Crystal  Symmetry  Case  experiment  Functional  Result
hexagonal gallium monoarsenide  No. 194  under 4 GPa  GaAs (zincblende, F-43m) at ambient pressure: density 5.32 g/cm³ (300 K)  GGA-PBEsol  lattice constant a 3.643 Å; lattice constant c 6.290 Å; density 6.644 g/cm³; mean distance to the nearest neighbour 2.626 Å; shortest distance from As to its first shell of neighbours 2.626 Å; longest distance from As to its first shell of neighbours 2.626 Å
beta-tridymite SiO2  P63/mmc  -3% uniaxial strain along [1-100]  unstrained SiO2 (high tridymite, P63/mmc): density 2.2 g/cm³ (given as specific gravity); unstrained SiO2 (α-tridymite (hexagonal), P63/mmc): a = 5, c = 8.26 Å (high-temperature hexagonal form)  GGA-PBEsol  lattice constant a 5.156 Å; lattice constant c 8.621 Å; density 1.967 g/cm³; mean distance to the nearest neighbour 1.601 Å; shortest distance from Si to its first shell of neighbours 1.596 Å; longest distance from Si to its first shell of neighbours 1.608 Å
trigonal Al6P5As  No. 156  ε_biax = +2% in the (0001) plane  -  GGA-PBEsol  lattice constant a 3.971 Å; lattice constant c 18.86 Å; density 2.525 g/cm³; mean distance to the nearest neighbour 2.381 Å; shortest distance from Al to its first shell of neighbours 2.371 Å; longest distance from Al to its first shell of neighbours 2.457 Å
rhombohedral Fe8Mn4GeSi3  No. 160  -  -  GGA-PBE  lattice constant a 3.966 Å; lattice constant c 38.92 Å
PdPtSn8  C222  +3% uniaxial strain along [100]  -  r2SCAN meta-GGA  lattice constant a 6.667 Å; lattice constant b 11.53 Å; lattice constant c 6.348 Å; density 8.513 g/cm³; mean distance to the nearest neighbour 2.820 Å; shortest distance from Pd to its first shell of neighbours 2.821 Å
trigonal CdZnSe2 (cadmium zinc selenide)  No. 156  under 4 GPa  -  GGA-PBEsol  lattice constant a 4.029 Å; lattice constant c 6.724 Å; density 5.897 g/cm³; mean distance to the nearest neighbour 2.443 Å; shortest distance from Se to its first shell of neighbours 2.393 Å; longest distance from Se to its first shell of neighbours 2.566 Å
LuNbS4  I-4m2  at 3 GPa  -  GGA-PBEsol  lattice constant a 4.959 Å; lattice constant c 10.46 Å; density 5.116 g/cm³; mean distance to the nearest neighbour 2.435 Å; mean distance from the Lu site to its 6 nearest neighbours 2.534 Å
trigonal Al4TeSeS2  No. 156  -0.75% axial strain in the [1-100] direction  -  PBE+D3(BJ)  lattice constant a 3.705 Å; lattice constant c 16.17 Å; density 3.255 g/cm³; mean distance to the nearest neighbour 2.434 Å; shortest distance from S to its first shell of neighbours 2.357 Å; longest distance from S to its first shell of neighbours 2.365 Å